Computed values

Formula	Space group	System	Functional	Remark	Result
m-HfO2	-	substitutional Co on the Hf site (Co_Hf), charge state -2, 3 unpaired electrons, free-carrier scattering neglected, defect concentration 1 × 10²⁰ cm⁻³	PBEsol (partly with r2SCAN force constants) + T-matrix and Boltzmann transport	the same calculation in r2SCAN missed its lab check on dopants that give free carriers; leaves out scattering by the defect's spin or reorientation; the host's anharmonic force constants fit less well than usual	average phonon-defect scattering rate at 1.5 THz due to the mass difference only 0.50 ns⁻¹; average phonon-defect scattering rate at 2 THz due to the mass difference only 1.6 ns⁻¹; average phonon-defect scattering rate at 3 THz due to the mass difference only 9.4 ns⁻¹; average phonon-defect scattering rate at 4 THz due to the mass difference only 34 ns⁻¹; average phonon-defect scattering rate at 6 THz due to the mass difference only 48 ns⁻¹; average phonon-defect scattering rate at 8 THz due to the mass difference only 39 ns⁻¹
amorphous In-Ga-Zn-O (In:Ga:Zn = 1:4:1)	-	O atom (bonded to 1 In, 1 Ga and 1 Zn; 3.38 Å from the defect) at interstitial H (charge -1; as a hydroxyl; nearest metals Ga at 2.5 Å, In at 2.7 Å, In at 2.8 Å, In at 3.2 Å and Ga at 3.2 Å)	r2SCAN	not checked against measurements; a learned potential made the glass; metals trap two of the electrons, and in HSE06 such forms are almost never as stable as charge +1; without the cell's charged background, about 0.2 eV higher per unit of positive charge; with the core hole its sign may differ	O 1s BE shift (initial state only) vs. mean O BE of the defect-free film -0.29 eV; initial-state contribution to the O 1s binding energy shift, referenced to the same atom with no defect present 0.04 eV
wurtzite BeO	P63mc	substitutional B on the Be site (B_Be), net magnetization 0 μB (q = +1), 1 μB (q = 0)	r2SCAN	one charge is never the lowest (negative U); one vibration describes it poorly; such values missed their lab check	Huang–Rhys factor in charge state +1, starting from the geometry of charge state 0 35; ħΩ (charge +1, +1/0 configuration coordinate) 107 meV; ħΩ (charge 0, +1/0 configuration coordinate) 73 meV; FWHM at 0 K of the luminescence from hole capture by a centre of charge 0 0.98 eV
gas-phase protolysis Ir(EtCp)(CO)2 + CH3OH → Ir(CH3O)(CO)2 + EtCpH	-	EtCpH: 1-ethylcyclopentadiene	transition-state theory with Eckart tunneling on PBE0-D3(BJ)//ωB97X-D3(BJ)	the same calculation in ωB97M-V missed its lab check on rates; part of the path wasn't followed, so the barrier may be higher	log₁₀ of the rate coefficient in cm³ molecule⁻¹ s⁻¹ at 100 °C in the high-pressure limit -30.4; log₁₀ of the rate coefficient in cm³ molecule⁻¹ s⁻¹ at 200 °C in the high-pressure limit -25.7; log₁₀ of the rate coefficient in cm³ molecule⁻¹ s⁻¹ at 300 °C in the high-pressure limit -23.1; log₁₀ of the rate coefficient in cm³ molecule⁻¹ s⁻¹ at 400 °C in the high-pressure limit -21.7
the gas-phase ligand exchange WH2Cp2 + Al(N(CH3)2)3 → WH(N(CH3)2)Cp2 + AlH(N(CH3)2)2	-	-	r2SCAN-D4//ωB97X-D3(BJ)	not checked against measurements; the saddle lies below the separated products	298 K activation enthalpy for the singlet channel measured from the separated-reactant asymptote 98.8 kJ/mol
α-cristobalite SiO2(101) with 4.9 single silanols per nm²	-	reaction O-H* + GeCl4 + MeNH2 → O-GeCl3* + MeNH2·HCl (first ligand exchange), 1.63 nm² cell	r2SCAN+rVV10	not checked against measurements	joint adsorption energy of both molecules before reaction, negative if bound -1.41 eV; final-state energy with the by-product desorbed, referenced to the isolated reactants -0.51 eV; reaction energy from separated reactants to separated products at the most favorable site found -0.61 eV; energy change on going from infinitely separated reactants to surface-bound products, before any desorb -1.95 eV; desorption energy of the gaseous byproduct 1.43 eV
Bi3SbTe6	R-3m	interstitial Ru (Ru_i), ordered alloy, under the most favorable growth conditions for the defect, Δμ_Ru = -0.92 eV relative to the elemental phase	r2SCAN+rVV10 with HSE06 band edges	a lower state may be missing; the defect may not keep this charge in a larger cell; not checked against measurements	ΔEf(q = +4) with the Fermi energy at the VBM 2.26 eV
bare Ir(111)	-	band of the rock of CH3 bonded to N (the 3rd highest in wavenumber of 3 such; 5 modes per cell) at the reacting site after the step Ti(NMe2)4 → Ti(NMe2)3* + NMe2*, 1.0 nm² cell	r2SCAN+rVV10	such values missed their lab check in r2SCAN+rVV10; the product may have lower forms	intensity-weighted average harmonic wavenumber 1071 cm-1; vibrational wavenumber in the harmonic approximation with hydrogen exchanged for deuterium 822 cm-1
cleavage of the Ga–O bond by HCl in water for the GaF2(H2O)-OGa(OH)2(H2O) cluster model of Ga2O3	-	3 more waters included explicitly, 1 mol dm⁻³ etchant with its components already associated, metal first takes up the new ligand	r2SCAN-D4/SMD//B3LYP-D4	this method missed its lab check; includes the metal's uptake of water; the metal may hold too few waters; forms with a further bridge, which can be much lower, were left out	free energy of the pre-reaction complex with respect to the isolated reactants at 25 °C -59.6 kJ/mol; G(TS1) − G(separated reactants) for Ga–Cl formation at 25 °C -24.2 kJ/mol; ΔG of the intermediate vs. separated reactants (bond intact, new ligand other than H2O on the metal, 25 °C) -64.3 kJ/mol; free energy of the second transition state (Ga–O bond breaking) relative to the isolated reactants at 25 °C -33.7 kJ/mol
Ta	Im-3m	Zr on Ta's site at the ⟨100⟩ edge dislocation, Burgers vector ⟨100⟩, line along ⟨011⟩, glide plane (011), one defect per 9.3 Å of line	RPBE on PBEsol geometries	the same calculation in r2SCAN missed its lab check	segregation energy to the dislocation, sign chosen so that positive means attraction 1.19 eV
reaction of gaseous HfI4 with 4/3 Si3H8(g) to give solid HfSi2, 2 SiI2(g) and 16/3 H2(g)	-	-	r2SCAN+rVV10//rev-vdW-DF2	this method missed its lab check, putting depositions too far uphill	reaction energy (electronic) 3.30 eV; reaction Gibbs energy at 200 °C with all gaseous species at partial pressures of 1 bar 0.37 eV; reaction Gibbs energy at 300 °C with all gaseous species at partial pressures of 1 bar -0.17 eV; reaction Gibbs energy at 400 °C with all gaseous species at partial pressures of 1 bar -0.72 eV
TS-2 of aqueous HF attack cleaving the Si–Si bond in Si(OH)3-Si(SiH3)3, a silicon cluster model	-	3 further explicit waters, etchant at 1 mol/L, associative path; at this point: Si-Si breaks	ωB97M-V/SMD//B3LYP-D4	-	Wiberg bond order between the central Si and the leaving Si 0.26; central Si atomic charge (IAO) 1.90 e; IAO charge on the leaving Si -0.55 e
first reaction intermediate in the aqueous-phase scission of the Si–Ge linkage of Si(GeH3)(OH)2–GeH3 (modelling SiGe) by F⁻	-	4 further explicit waters, etchant at 1 mol/L, associative path; at this point: adduct	ωB97M-V/SMD//B3LYP-D4	-	WBI(Si–Ge_leaving) 0.73; central Si atomic charge (IAO) 1.33 e; IAO charge on the leaving Ge -0.01 e; WBI of the newly formed Si–F bond 0.41
initially bare Cu(110), then modified (added N: 8.4 per nm²)	-	recoil ejection of N from the surface, kick along the outward normal to the N atom, which has 4 N-Cu bonds to the surface and is outermost, 0.72 nm² cell at 0 K, one trajectory after a recoil of 6.308 eV	r2SCAN molecular dynamics	-	normal kinetic energy of the N atom at 5.92 fs 5.33 eV; normal kinetic energy of the N atom at 12.81 fs 3.36 eV; normal kinetic energy of the N atom at 20.25 fs 1.81 eV; normal kinetic energy of the N atom at 32.56 fs 1.06 eV; normal kinetic energy of the N atom at 47.75 fs 0.77 eV; normal kinetic energy of the N atom at 64.55 fs 0.63 eV
orthorhombic ZrO2 (space group Pbca, antipolar)	-	pinned to the (011) surface mesh of the polar phase at -1% biaxial strain, own lowest-energy film orientation	r2SCAN+rVV10	-	unit-cell volume per cation site 33.36 Å3; half the trace of the in-plane stress tensor (tensile positive) -3.2 GPa
acac elimination, SiI3OC(CH3)(CHC(CH3)(O))* → acac* + SiI3*, on Ni/Si-terminated NiSi(010) (b < a < c axis convention)	-	acac: acetylacetonate	harmonic transition-state theory on r2SCAN+rVV10//rev-vdW-DF2	the same calculation in rev-vdW-DF2 missed its lab check on barriers; it probably has a faster way to split; only an estimate, as no saddle converged	log10 γ at 300 °C, γ = reaction probability per gas-surface collision 0.0
clean In0.5Ga0.5As(110) surface	-	etch step *AsH2 + *AsH → *As + AsH3(g) (AsH3 forming from AsH2 and a neighbouring AsH; once the site has reacted with 3 HBr), lateral cell size: 1.46 nm²	RPBE//r2SCAN+rVV10	not checked against measurements; a higher saddle may lie on the way; the alloy is an ordered stand-in; the initial surface may have a lower form	energy barrier 1.59 eV
PbF2 in its bulk form	Fm-3m	etch reaction PbF2(s) + 2 H(Me2amd)(g) → Pb(Me2amd)2(g) + 2 HF(g) (Me2amd = N,N'-dimethylacetamidinate)	rev-vdW-DF2//r2SCAN+rVV10	only r2SCAN+rVV10 has a lab check's verdict	overall reaction energy, normalized per atom removed 2.81 eV
a-InGaO (In:Ga = 1:2)	-	Ga atom (bonded to 4 O; 3.69 Å from the defect) at an O vacancy holding two H (charge +2; as one H on metal and a hydroxyl; the missing O was bonded to 2 In and 1 Ga; nearest metals Ga at 1.9 Å, In at 2.7 Å, Ga at 3.0 Å, Ga at 3.2 Å and In at 3.4 Å)	r2SCAN	not checked against measurements; a learned potential made the glass; without the cell's charged background, about 0.2 eV higher per unit of positive charge; with the core hole its sign may differ	Ga 1s BE shift (initial state only) vs. mean Ga BE of the defect-free film -0.51 eV; initial-state contribution to the Ga 1s binding energy shift, referenced to the same atom with no defect present 0.09 eV
polar o-HfO2 with 6.25% of the cations replaced by Y and 1.56% of the O sites left vacant as compensation	-	(111) film, -2% biaxial strain, one Hf30Y2O63 SQS, lowest-barrier unconstrained switching path found, 32 f.u.	r2SCAN+rVV10	not checked against measurements	ferroelectric switching barrier 36.3 meV per formula unit
epi-Si0.5Ge0.5 on (001) Si with no strain relaxation	-	Ge atom (bonded to 2 Si at 2.41 to 2.49 Å and 1 Ge at 2.47 Å; 2.0 Å from the defect's centre; 6.2 Å into the Si0.5Ge0.5 from the interface) at a Ge vacancy (charge -1; spin moment 1 μB; 4.9 Å into the Si0.5Ge0.5 from the interface) in a stack	HSE06 ΔSCF	atoms' shifts narrowly missed their lab check; one small model of the interface; the mean of any spin-split line	EB(Ge 2p, with defect) − EB(Ge 2p, same atom without defect) -0.82 eV
rutile GeO2	P42/mnm	Ga on Ge's site next to interstitial H, charge 0, atom: O with 2 Ge at 1.86 Å and 1 Ga at 1.94 Å, 1.9 Å from the defect	PBEsol ΔSCF on r2SCAN geometries	such values missed their lab check	O 1s binding energy shift with respect to the pristine bulk -0.44 eV
antiferrodistortive SrTiO3	-	substitutional Os on the Ti site (Os_Ti), charge +3, spin 1/2, about C1 symmetry, nucleus: O with 1 Os at 1.89 Å, 1 Ti at 2.12 Å and 2 Sr at 2.76 to 2.82 Å, 1.89 Å from the atom with the most spin, mean of 2 alike	r2SCAN on HSE06 geometries	some of the distortion may be the host's own	¹⁷O quadrupole coupling constant -3.23 MHz; Voronoi spin population of the atom 0.099 electrons
reaction Ru(Me-amd)2(CO)2* → Ru(Me-amd)(CO)2* + Me-amd* on Ru(10-15) precovered with 11.8 H per nm²	-	1.69 nm² cell, Me-amd: N,N'-dimethylacetamidinate	RPBE//rev-vdW-DF2	the barrier may be far too high, as the path may not begin at the reactant's lowest pose; the saddle has no imaginary mode on a rigid slab; any barrier to entering the layer is left out	transition-state energy relative to the gas-phase reactant 0.46 eV